Simulation summary

formula  symmetry  theory  mean imaginary part of the interband dielectric function from 800 to 2500 nm
PaRu3Ga2  P-3m1  r²SCAN  23
YRh3P2  C2/m, No. 12  r²SCAN  29
La5Pd2Pt5  C2/m, No. 12  r²SCAN  30
Ag5Bi  Cmmm, No. 65  r²SCAN  42
ScPt5Sb  P4/mmm, No. 123  r²SCAN  34
Sc3RuGa3Ge2  P-62m, No. 189  r²SCAN  20
Mg2Au5Zn  Pbam, No. 55  r²SCAN  37
IrPt2Au  R-3m, No. 166  r²SCAN  80
ScNiRhGe3  I4/mmm, No. 139  r²SCAN  34
SrNiSb  C2/m, No. 12  r²SCAN+rVV10  13
SrAu9Al3  C2/m, No. 12  r²SCAN  58
ScPdAl4  Cmcm  r²SCAN  38
La2NiBeI  P-6m2, No. 187  r²SCAN+rVV10  30
V3S2  I4/mmm, No. 139  r²SCAN+rVV10  27
Y2RhAl3  P63/mmc, No. 194  r²SCAN  34
Rh2PtZn  Cm, No. 8  r²SCAN  67